Simulation summary

At the PET-OMat-S (machine-learned potential) level, SnSi5C6 (space group #146) shows a softest optical mode frequency at q = 0 (negative if unstable) of 188.2 cm-1.

In the lab, unstrained K2NaAlF6 (elpasolite, Fm-3m) shows a refractive index of 1.376 (at 589 nm). At the PBEsol level, elpasolite K2NaAlF6 ((111) in-plane biaxial strain of +2%, no out-of-plane cell relaxation) shows a softest optical mode frequency at q = 0 (negative if unstable) of 24.52 cm-1, a one-third of the trace of the high-frequency dielectric tensor of 1.999, a polarization-averaged long-wavelength refractive index of 1.414 and an extraordinary minus ordinary refractive index of 0.000.

According to PET-MAD-S 1.6 (machine-learned potential), ordered Ge0.75Si0.25 (space group #156) has a softest optical mode frequency at q = 0 (negative if unstable) of 72.69 cm-1.

At the AM05 level, a sheet of MgCl2 shows a softest optical mode frequency at q = 0 (negative if unstable) of 153.0 cm-1.

At the rVV10 level, InB3N2As2 (space group Pmm2) shows a softest optical mode frequency at q = 0 (negative if unstable) of -434.7 cm-1.

According to MACE-MPA-0 (machine-learned potential), PbFeO2 (space group #123) (remark: doubtful: it relaxed to a cell whose proportions differ from the given one's by over 8%) has a softest optical mode frequency at q = 0 (negative if unstable) of -127.0 cm-1.

According to PBE+D3(BJ), HfSnS4 (space group P2/m) (+1.5% biaxial strain in the (100) plane) has a softest optical mode frequency at q = 0 (negative if unstable) of 45.19 cm-1.

At the SevenNet-l3i5 (machine-learned potential) level, LaScAl2O6 (space group #123) shows a softest optical mode frequency at q = 0 (negative if unstable) of -253.4 cm-1.

According to PBEsol, YInAlN3 (space group #12) (in the ScInAlN3 lattice) has a softest optical mode frequency at q = 0 (negative if unstable) of 127.3 cm-1, a one-third of the trace of the high-frequency dielectric tensor of 7.833 and a polarization-averaged long-wavelength refractive index of 2.799.

At the PET-OMAD-S (machine-learned potential) level, IrRhPt6 (space group #187) shows a softest optical mode frequency at q = 0 (negative if unstable) of 48.59 cm-1.

According to Stillinger-Weber (force field), CdHgSeTe (space group R3m) (+3% biaxial strain in the (0001) plane) has a softest optical mode frequency at q = 0 (negative if unstable) of 51.61 cm-1.

At the PBEsol level, vacancy-ordered double perovskite Cs2SnBr6 shows a softest optical mode frequency at q = 0 (negative if unstable) of 30.24 cm-1.

According to PBE, MgMnF4 (space group #65) has a softest optical mode frequency at q = 0 (negative if unstable) of 62.93 cm-1.

At the PBE level, YRh3C (space group #221) shows a softest optical mode frequency at q = 0 (negative if unstable) of 113.2 cm-1.

At the PBEsol level, B2 TiZn (-1.6% (001) biaxial strain) shows a softest optical mode frequency at q = 0 (negative if unstable) of 236.8 cm-1.

According to MACE-MPA-0+D3(BJ) (machine-learned potential), NaCaIn3P4 (space group #215) has a softest optical mode frequency at q = 0 (negative if unstable) of 51.88 cm-1.

Measurements on unstrained PbZrO3 (Pbam) find an electronic permittivity of 4.8. At the PBE level, PbZrO3 (space group #99) ((001) in-plane biaxial strain of -2.25%, no out-of-plane cell relaxation) shows a softest optical mode frequency at q = 0 (negative if unstable) of -35.69 cm-1 and a one-third of the trace of the high-frequency dielectric tensor of 6.114.

According to PBE, ordered Sr0.5Ca0.5 (space group #123) has a softest optical mode frequency at q = 0 (negative if unstable) of 107.6 cm-1.

At the LDA level, ordered GaP0.75Sb0.25 (space group #38) shows a softest optical mode frequency at q = 0 (negative if unstable) of 40.00 cm-1.

At the PBE level, Mg3SSeTe (space group #44) shows a softest optical mode frequency at q = 0 (negative if unstable) of 51.36 cm-1.

At the GFN1-xTB (tight binding) level, NiSi2 (space group Fm-3m) (+1.5% uniaxial strain along [001]) shows a softest optical mode frequency at q = 0 (negative if unstable) of 164.1 cm-1.

According to PBEsol+D3, Cd2SSe (space group P-6m2) has a softest optical mode frequency at q = 0 (negative if unstable) of 60.67 cm-1.

According to SevenNet-0 (machine-learned potential), Fe8CuNi3 (space group P-3m1) has a softest optical mode frequency at q = 0 (negative if unstable) of 21.74 cm-1.

According to GFN1-xTB (tight binding), In3PAs2 (space group #36) has a softest optical mode frequency at q = 0 (negative if unstable) of 25.64 cm-1.

At the PBE level, SrAl4 (space group #139) shows a softest optical mode frequency at q = 0 (negative if unstable) of 62.00 cm-1.

According to rigid-ion Morse (force field), SnGeSiO6 (space group #3) has a softest optical mode frequency at q = 0 (negative if unstable) of -37.50 cm-1.

At the PBE level, ordered Na1.5Li1.5Sb (space group #156) shows a softest optical mode frequency at q = 0 (negative if unstable) of 42.34 cm-1.

At the PBEsol level, ordered Ga0.5Al0.5As0.5Sb0.5 (space group #25) (in the GaAlPSb lattice) shows a softest optical mode frequency at q = 0 (negative if unstable) of 54.23 cm-1.

At the MACE-MPA-0 (machine-learned potential) level, a freestanding sheet of MnCl2 shows a softest optical mode frequency at q = 0 (negative if unstable) of 117.7 cm-1.

At the PBE level, ordered Ba0.5Sr0.5TiO3 (space group #99) (uniaxial [100] strain of +2.4%, laterally clamped) shows a softest optical mode frequency at q = 0 (negative if unstable) of -216.3 cm-1.

At the SevenNet-0 (machine-learned potential) level, MnVBi2 (space group #164) shows a softest optical mode frequency at q = 0 (negative if unstable) of 85.84 cm-1.

According to EAM (force field), TaW (space group #65) (uniaxial [010] strain of -4.5%, laterally clamped) has a softest optical mode frequency at q = 0 (negative if unstable) of 101.9 cm-1.